First-principles data

Crystal  Space group  System  Functional  Remark  Result
InGaZnO4  P2/m  Al on Ga's site next to interstitial F, with its cations ordered, net spin 2 μB at charge +1 and 1 μB at charge 0  DD-r²SCAN  the same atoms are lower as another defect; from an extrapolated curve; such barriers missed their lab check, and real ones can be far lower  classical electron trapping barrier from configuration-coordinate potential energy curves, defect charge +1 before capture 0.49 eV; Marcus activation energy for electron capture by the defect in charge state +1 0.55 eV; classical h⁺ capture barrier (CCD curve crossing, q_initial = 0) 0.01 eV; hole capture barrier from Marcus theory (initial charge state 0) 0.01 eV
magnesium oxide  -  oxygen-site nitrogen, net spin moment: 1 μB for charge 0, 0 μB for charge -1  r²SCAN  the carrier changes its orbital on the way; such barriers missed their lab check, and real ones can be far lower  classical electron trapping barrier from configuration-coordinate potential energy curves, defect charge 0 before capture 1.42 eV; Marcus activation energy for electron capture by the defect in charge state 0 1.53 eV; hole capture barrier from Marcus theory (initial charge state -1) 0.06 eV
monoclinic zirconia  -  carbon in an interstitial position, net spin moment: 0 μB for charge +2, 1 μB for charge +1  HISS  one charge is never the lowest (negative U); the host also self-traps holes; such barriers missed their lab check, and real ones can be far lower  classical h⁺ capture barrier (CCD curve crossing, q_initial = +1) 0.91 eV; hole capture barrier from Marcus theory (initial charge state +1) 1.15 eV
anatase TiO2  I41/amd  N on O's site, net spin 1 μB at charge +2 and 0 μB at charge +1, in a metastable form at charge +1  DD-r²SCAN  one charge is never the lowest (negative U); it has rearranged away from the named sites; a lower electronic state was found; one vibration describes it poorly; such barriers missed their lab check, and real ones can be far lower  classical electron trapping barrier from configuration-coordinate potential energy curves, defect charge +2 before capture 0.04 eV; Marcus activation energy for electron capture by the defect in charge state +2 0.03 eV
zinc-blende ZnS  -  zinc-site gold, net spin moment: 2 μB for charge +1, 1 μB for charge 0  HSE  from an extrapolated curve; such barriers missed their lab check, and real ones can be far lower  classical h⁺ capture barrier (CCD curve crossing, q_initial = 0) 0.00 eV
gallium arsenide  -  gallium-on-arsenic antisite defect, net spin moment: 1 μB for charge -1, 0 μB for charge -2  HISS  such barriers missed their lab check, and real ones can be far lower  classical electron trapping barrier from configuration-coordinate potential energy curves, defect charge -1 before capture 0.17 eV; Marcus activation energy for electron capture by the defect in charge state -1 0.26 eV; hole capture barrier from Marcus theory (initial charge state -2) 0.33 eV
sapphire (alumina)  -  oxygen-site arsenic, net spin moment: 1 μB for charge +2, 0 μB for charge +1  r²SCAN  one charge is never the lowest (negative U); such barriers missed their lab check, and real ones can be far lower  classical electron trapping barrier from configuration-coordinate potential energy curves, defect charge +2 before capture 2.09 eV; Marcus activation energy for electron capture by the defect in charge state +2 2.28 eV; classical h⁺ capture barrier (CCD curve crossing, q_initial = +1) 0.25 eV; hole capture barrier from Marcus theory (initial charge state +1) 0.16 eV
bixbyite In2O3  Ia-3  Ti on In's site next to a vacancy of In, on the In site with 6 O neighbours at a mean 2.18 Å and the In site with 6 O neighbours at a mean 2.19 Å, net spin 1 μB at charge -1 and 0 μB at charge -2, in a metastable form at charge -1  HSE  one charge is never the lowest (negative U); the carrier changes its orbital on the way; such barriers missed their lab check, and real ones can be far lower  classical electron trapping barrier from configuration-coordinate potential energy curves, defect charge -1 before capture 0.00 eV; Marcus activation energy for electron capture by the defect in charge state -1 0.00 eV
monoclinic hafnium oxide  P2₁/c  hafnium-site titanium paired with hydrogen in an interstitial position, N↑ − N↓ equivalent to 0 μB at q = +1 and 1 μB at q = 0, higher-lying local minimum at q = +1  DD-r²SCAN  the host also self-traps holes; such barriers missed their lab check, and real ones can be far lower  classical h⁺ capture barrier (CCD curve crossing, q_initial = 0) 1.82 eV; hole capture barrier from Marcus theory (initial charge state 0) 1.47 eV
wurtzite AlN  P63mc  Hf on Al's site next to a vacancy of N, net spin 0 μB at charge +2 and 1 μB at charge +1  HSE  the pair isn't bound at some charges; from an extrapolated curve; such barriers missed their lab check, and real ones can be far lower  classical electron trapping barrier from configuration-coordinate potential energy curves, defect charge +2 before capture 1.37 eV
silicon  -  germanium at a substitutional site paired with fluorine in an interstitial position, N↑ − N↓ equivalent to 1 μB at q = 0 and 0 μB at q = -1, higher-lying local minimum at q = 0  HSE  one charge is never the lowest (negative U); the pair isn't bound at some charges; such barriers missed their lab check, and real ones can be far lower  classical electron trapping barrier from configuration-coordinate potential energy curves, defect charge 0 before capture 1.35 eV
cassiterite (tin dioxide)  -  tin-site silver, net spin moment: 2 μB for charge -1, 1 μB for charge -2  DD-r²SCAN  such barriers missed their lab check, and real ones can be far lower  classical electron trapping barrier from configuration-coordinate potential energy curves, defect charge -1 before capture 0.01 eV; Marcus activation energy for electron capture by the defect in charge state -1 0.01 eV; classical h⁺ capture barrier (CCD curve crossing, q_initial = -2) 2.04 eV; hole capture barrier from Marcus theory (initial charge state -2) 1.53 eV
cubic diamond (carbon)  -  boron-vacancy complex, net spin moment: 0 μB for charge +1, 1 μB for charge 0  r²SCAN  such barriers missed their lab check, and real ones can be far lower  classical h⁺ capture barrier (CCD curve crossing, q_initial = 0) 0.36 eV; hole capture barrier from Marcus theory (initial charge state 0) 0.33 eV
rhombohedral lanthanum aluminate  -  lanthanum-site vacancy, net spin moment: 5 μB for charge +2, 4 μB for charge +1  HISS  a real capture probably passes through an excited state; the carrier changes its orbital on the way; such barriers missed their lab check, and real ones can be far lower  classical h⁺ capture barrier (CCD curve crossing, q_initial = +1) 0.09 eV
4H-silicon carbide  P6₃mc  silicon-site iron, at the h site of Si, total magnetic moment 5 μ_B for q = -1 and 4 μ_B for q = -2  r²SCAN  one charge would lose its carrier to a band; such barriers missed their lab check, and real ones can be far lower  classical electron trapping barrier from configuration-coordinate potential energy curves, defect charge -1 before capture 0.06 eV; Marcus activation energy for electron capture by the defect in charge state -1 0.06 eV
sinoite (disilicon dinitride oxide)  -  silicon-site scandium, net spin moment: 1 μB for charge 0, 0 μB for charge -1  HISS  from an extrapolated curve; such barriers missed their lab check, and real ones can be far lower  classical h⁺ capture barrier (CCD curve crossing, q_initial = -1) 0.02 eV